Simulation summary

amorphous Ga-Zn oxide (Ga:Zn = 1:1), Ga atom (with a share of the trapped electrons; neighbours O at 1.88, 1.90 and 1.99 Å; nearest metal Zn at 2.34 Å; 4.6 Å from the defect) at interstitial H (charge -1; as a hydroxyl; nearest metals Zn at 2.5 Å, Zn at 2.6 Å, Zn at 3.0 Å, Ga at 3.0 Å and Zn at 3.2 Å)
functional: LAK ΔSCF on r²SCAN geometries
remark: not checked against measurements; a learned potential made the glass; metals trap two of the electrons; without the cell's charged background, about 0.2 eV higher per unit of positive charge
core-level Ga 2p binding-energy shift (relative to its element's mean in the defect-free film): -0.67 eV

polar orthorhombic (Pca21) HfO2 with Sc on 6.25% of the cation sites and P on 6.25% of the cation sites, stress-free, one quasi-random Hf28Sc2P2O64 cell
functional: r²SCAN+rVV10
remark: not checked against measurements
lattice constant a: 5.267 Å
lattice constant b: 5.001 Å
lattice constant c: 5.042 Å

amorphous In-Ga-Zn oxide (In:Ga:Zn = 2:3:1), O atom (bonded to 3 In and 1 Zn; 3.80 Å from the defect) at an O vacancy with one H 3.0 Å away (charge -1; as H on metal; the missing O was bonded to 2 Ga and 1 Zn; the metals nearest to the vacant site are Zn at 1.8 Å, In at 2.0 Å, In at 2.5 Å, Ga at 3.3 Å and Ga at 3.5 Å)
functional: r²SCAN
remark: not checked against measurements; a learned potential made the glass; metals trap two of the electrons, and in HSE06 such forms are almost never as stable as charge +1; includes a lasting rearrangement of the glass; without the cell's charged background, about 0.2 eV higher per unit of positive charge; with the core hole its sign may differ
initial-state O 1s binding-energy shift (relative to its element's mean in the defect-free film): -0.20 eV
initial-state O 1s binding-energy shift (relative to the same atom without the defect): -0.02 eV

amorphous form of In$_{2}$O$_{3}$, O atom (bonded to 4 In; 3.85 Å from the defect) at an O vacancy holding one H (charge +1; as H on metal; the missing O was bonded to 4 In; nearest metals In at 2.3 Å, In at 2.4 Å, In at 2.5 Å, In at 2.5 Å and In at 3.0 Å)
functional: HSE06 on r²SCAN geometries
remark: such values missed their lab check; a learned potential made the glass
quadrupole coupling C_Q of ¹⁷O: -1.32 MHz

Ni(111) surface reaction step NiCl$_{2}$(s) + BH$_{2}$(s) → NiCl(s) + BH$_{2}$Cl(s), with (s) denoting an adsorbed surface species
functional: optB88-vdW//rev-vdW-DF2
remark: the same calculation in rev-vdW-DF2 missed its lab check; only an estimate, as no saddle converged
activation barrier from the separately adsorbed reactants: 0.49 eV

gas-phase reaction Hf(CH3)2Cp2 + SiH3OSiOSiH3 → Hf(Si(CH3)(OSiH3)2)(CH3)Cp2, second reactant: a molecular model of a twofold Si, which is a silylene; surface modeled: silica
functional: ωB97X-D3(BJ)
reaction entropy at 298 K and 1 bar: -183.4 J/(mol K)
zero-point contribution to the reaction enthalpy: 8.4 kJ/mol

B3-type GaN with cation-site occupancies of 25% Mg and 25% Sn, stress-free, one quasi-random Ga24Mg12Sn12N48 cell
functional: LDA
remark: not checked against measurements
lattice constant a: 4.616 Å

NbSi$_{2}$ (P6$_{2}$22), vacancy-mediated migration of nickel, on Nb's site, paired with a vacancy of Nb, rich limits set by the pure elements or spontaneous vacancies, ignoring other compounds
functional: optB86b-vdW on r²SCAN geometries
remark: the same calculation in r2SCAN missed its lab check; an upper bound; diffusion in real samples may be far faster
activation energy of diffusion with equilibrium vacancies (Nb-rich): 7.88 eV
activation energy of diffusion with equilibrium vacancies (Si-rich): 6.29 eV

gaseous CrCl3, name: chromium trichloride
functional: binary-encounter-Bethe (BEB) theory on G0W0 levels//ωB97X-D3(BJ)
remark: not checked against measurements
total electron-impact ionization cross section at 100 eV: 12.9 Å²
total electron-impact ionization cross section at 200 eV: 10.3 Å²
total electron-impact ionization cross section at 500 eV: 6.13 Å²
total electron-impact ionization cross section at 1000 eV: 3.74 Å²

O dangling bond (backed by three Hf) with F in place of the O near the interface of amorphous HfO2 on monolayer MoS2, 2.0 Å into the amorphous HfO2 from interface 1
functional: HISS
remark: one site in one model; shallow levels aren't counted
stable charge across the gap of monolayer MoS2: 0.00 e

In-Ga-O in the amorphous phase (In:Ga at. ratio 1:5), In atom (bonded to 5 O and 1 H; to 5 O without the defect; 2.01 Å from the defect) at an O vacancy holding one H (charge -1; as H on metal; the missing O was bonded to 1 In and 2 Ga; nearest metals Ga at 1.6 Å, In at 1.7 Å, Ga at 2.2 Å, Ga at 3.3 Å and In at 3.4 Å)
functional: LAK on r²SCAN geometries
remark: such values missed their lab check, which had only other elements; a learned potential made the glass; metals trap two of the electrons, and in HSE06 such forms are almost never as stable as charge +1; includes a lasting rearrangement of the glass
quadrupole coupling C_Q of ¹¹⁵In: 61 MHz

HfZrO4 (Pc), Al on Zr's site next to interstitial H, polar orthorhombic phase, Hf and Zr in alternate (001) planes, charge -1, spin 1/2, about C1 symmetry
functional: PBEsol on HSE06 geometries
remark: this charge is never the stable one
net spin on all the Al atoms: 0.00 electrons
net spin on all the H atoms: 0.01 electrons
net spin on all the Hf atoms: 0.18 electrons
net spin on all the O atoms: 0.32 electrons
net spin on all the Zr atoms: 0.49 electrons